Simulation summary

crystal  system  method  Wiberg index of the scissile Si–C bond to the leaving group  IAO charge on the central Si atom [e]  intrinsic atomic orbital (IAO) charge of the departing carbon [e]  Wiberg bond index of the newly formed Si–O bond
the intermediate in the aqueous cleavage of the Si-C bond of SiF3-CH2CH2SiH3 (a cluster model of SiC or SiCO) by acid hydrolysis with H3O⁺  3 further explicit waters, etchant at 1 mol/L, associative path; at this point: adduct  ωB97M-V/SMD//B3LYP-D4  0.77  1.95  -0.73  0.33